DFT results

Formula  Case  Theory  Remark  Result
reaction MoO2(acac)2* → MoO2(CH3C(O)CC(CH3)O)(acac)* + H* on Mo(110) precovered with 1.1 acac per nm²  1.75 nm² cell, acac: acetylacetonate  r2SCAN+rVV10//rev-vdW-DF2  the same calculation in rev-vdW-DF2 missed its lab check on clean surfaces' barriers; the barrier may be far too high, as the path may not begin at the reactant's lowest pose; the search may have missed a lower arrangement of the layer  TS energy vs. gas-phase reactant -5.93 eV
anatase TiO2  (N_O + Y_Ti) complex, charge +1, spin 1/2, about Cs symmetry, nucleus: Ti with 5 O at 1.84 to 2.12 Å and 1 N at 1.98 Å, 1.98 Å from the atom with the most spin  r2SCAN on HSE06 geometries  in a test radical the isotropic part was over 25% off the all-electron value  isotropic HFCC of titanium-47 5.58 MHz; A_dip(⁴⁷Ti) (A∥ = A_iso + 2A_dip) 0.21 MHz
amorphous indium gallium zinc oxide with an atomic ratio of In:Ga:Zn = 2:1:2  Zn atom (neighbours O at 1.91, 1.97, 2.00 and 2.07 Å; nearest metal Zn at 2.92 Å; 2.37 Å from the defect) at interstitial H (charge +1; as a hydroxyl; nearest metals Zn at 2.4 Å, Zn at 2.4 Å, In at 2.5 Å, In at 2.6 Å and Ga at 2.7 Å)  HSE06 ΔSCF on r2SCAN geometries  not checked against measurements; a learned potential made the glass; without the cell's charged background, about 0.2 eV higher per unit of positive charge  ΔBE(Zn 2p) relative to the Zn mean in the defect-free film 0.54 eV
PbTiO3 with the perovskite structure  epitaxial (110) film, misfit strain -2%, Pm symmetry, a ≤ b in pseudocubic notation  PBEsol on r2SCAN+rVV10 geometries  not checked against measurements  a-axis Born effective charge averaged over the Pb atoms 3.78 e; mean Born effective charge Z*bb of Pb 3.59 e; average dynamical effective charge of lead in the c direction 3.79 e; a-axis Born effective charge averaged over the Ti atoms 6.31 e; mean Born effective charge Z*bb of Ti 5.57 e; average dynamical effective charge of titanium in the c direction 6.30 e
otherwise H-covered Si(110)  band of the Si-H stretch of SiH bonded to Ge and two Si (one mode per cell) beside the reacting site before the step GeH4(g) → GeH3* + H* (at two bonded surface atoms (bare Ge and bare Ge)), 1.3 nm² cell  r2SCAN+rVV10  not checked against measurements  integrated IR absorption intensity per cell, polarised along the surface normal 10 km/mol
atomic N adsorbed on diamond(111), with one H on each top C atom  coverage of 1.14 × 10¹⁴ cm⁻²  r2SCAN+rVV10  at best metastable, as a reacted form is lower in r2SCAN+rVV10  nearest nonbonded approach of adsorbate N to surface H 2.62 Å
N on O's site near the interface of amorphous Al2O3 on amorphous InGaZn4O7  0.8 Å into the amorphous Al2O3 from interface 1, at a site bonded to 2 Al + 1 Zn  HISS  one site in one model; shallow levels aren't counted  equilibrium charge state for EF = E_VBM of a-InGaZn4O7 1 e; equilibrium defect charge in the n-type limit, EF = EC of amorphous InGaZn4O7 -1 e
O-vacancy defect close to the Al2O3 (amorphous)/ZnO(11-20) heterointerface  layer: amorphous Al2O3, distance from interface 2: 0.8 Å, bonded atoms: 2 Al + 1 Zn  HSE06  one site in one model; one charge is only metastable; includes a wider rearrangement of the stack; not converged with the cell's size; a lower structure may be missing; this method missed its lab check; includes rebonding  offset ΔQ of the potential energy minima in the configuration coordinate diagram, +2/0 18.8 amu^½ Å
2H-WSe2  (O_Se + v_W) complex, 2H polytype, at the measured lattice, charge -2, C1 but nearly Cs symmetry, local vibrational mode: the highest of 3  RPBE  the ground state's spin is unsure  harmonic vibrational frequency (72-site supercell, single k-point) 582 1/cm
sphalerite ZnSe  (Cl_Se + In_Zn) complex, net charge 0 e  r2SCAN  -  mean Bader charge on 2 Se atoms at 4.2 Å from the defect centre -0.79 e; mean Bader charge on 2 Se atoms at 4.5 Å from the defect centre -0.79 e; mean Bader charge on 2 Zn atoms at 4.6 Å from the defect centre 0.79 e; Zn Bader charge (one atom, 4.8 Å from the defect center) 0.80 e; Zn Bader charge (one atom, 5.1 Å from the defect center) 0.81 e
otherwise H-terminated 3C-SiC(001)-(2×1) surface  reaction H(g) + SiH3* → SiH2* + H2(g) (abstraction by a radical) at a surface Si atom, neighbouring Si capped by H, 1.52 nm² simulation cell  r2SCAN+rVV10  this method missed its lab check on barriers; no saddle was found  reaction barrier referenced to the starting point of the path 0.00 eV
amorphous In-Ga-Zn oxide (In:Ga:Zn = 2:1:3)  O atom (of a hydroxyl; neighbours Zn at 2.05 Å (which has 4 O), Zn at 2.13 Å (4 O), In at 2.29 Å (6 O); H at 0.967 Å; 0.97 Å from the defect) at interstitial H (charge -1; as a hydroxyl; nearest metals Zn at 2.5 Å, Zn at 2.6 Å, In at 2.8 Å, Ga at 3.0 Å and In at 3.2 Å)  r2SCAN  not checked against measurements; a learned potential made the glass; it may ionize in a larger cell; metals trap two of the electrons, and in HSE06 such forms are almost never as stable as charge +1; includes a lasting rearrangement of the glass; without the cell's charged background, about 0.2 eV higher per unit of positive charge; with the core hole its sign may differ  initial-state O 1s core-level binding energy shift relative to the O average in the defect-free film 0.95 eV; O 1s binding energy shift in the initial-state approximation, relative to the same atom without the defect 1.20 eV